| formula | space group | system | theory | result |
|---|---|---|---|---|
| TaSiP | P4/nmm | - | r2SCAN meta-GGA | electronic DOS in a window of about ±0.2 eV centered on the Fermi energy 0.230 states/eV per atom; Hill shear modulus 119.4 GPa; Hill-averaged Young's modulus 295.0 GPa; second-order elastic constant C11 337.6 GPa; second-order elastic constant C12 102.8 GPa; second-order elastic constant C13 89.52 GPa |
| Mn2Au3Al | P4mm | - | WC | electronic DOS in a window of about ±0.2 eV centered on the Fermi energy 0.578 states/eV per atom; DOS spin polarization near E_F -47.29 %; maximum local spin moment 3.837 μ_B |
| InB2 | P6/mmm | - | r2SCAN meta-GGA | electronic DOS in a window of about ±0.2 eV centered on the Fermi energy 0.261 states/eV per atom; average band velocity magnitude at E_F 13.32 10⁵ m/s |
| Fe7Pb | I4/mmm | - | r2SCAN meta-GGA | electronic DOS in a window of about ±0.2 eV centered on the Fermi energy 0.564 states/eV per atom; DOS spin polarization near E_F -41.15 %; Hill shear modulus 43.56 GPa; Hill-averaged Young's modulus 118.2 GPa; second-order elastic constant C11 208.6 GPa; second-order elastic constant C12 79.52 GPa |
| Pt2CoNiGe2 | P-4m2 | on the lattice of Pt2NiPdGe2 | r2SCAN meta-GGA | electronic DOS in a window of about ±0.2 eV centered on the Fermi energy 0.467 states/eV per atom |
| RhPtCuAl6 | P4mm | - | rSCAN | electronic DOS in a window of about ±0.2 eV centered on the Fermi energy 0.409 states/eV per atom |
| FePbGe | Ima2 | - | r2SCAN meta-GGA | electronic DOS in a window of about ±0.2 eV centered on the Fermi energy 0.475 states/eV per atom; DOS spin polarization near E_F -5.81 %; maximum local spin moment 2.422 μ_B |
| Ti5ZnGe2 | I4/mmm | - | DFT (PBEsol) | electronic DOS in a window of about ±0.2 eV centered on the Fermi energy 0.984 states/eV per atom |
| inverse Heusler Mn2CoGe | F-43m | (001) biaxial strain, ε = -0.75% | WC | electronic DOS in a window of about ±0.2 eV centered on the Fermi energy 0.821 states/eV per atom; average band velocity magnitude at E_F 1.229 10⁵ m/s; DOS spin polarization near E_F 97.83 %; maximum local spin moment 2.551 μ_B |
| ordered Mg0.8Zn0.2Te | R-3m | - | DFT (PBEsol) | electronic DOS in a window of about ±0.2 eV centered on the Fermi energy 0.182 states/eV per atom |
| Ta3Ti3Ir2 | R32 | on the lattice of Zr3Ti3Ir2 | OFR2 | electronic DOS in a window of about ±0.2 eV centered on the Fermi energy 0.874 states/eV per atom |
| ScPd2Al3 | P6/mmm | - | optB88-vdW+SOC | electronic DOS in a window of about ±0.2 eV centered on the Fermi energy 0.439 states/eV per atom |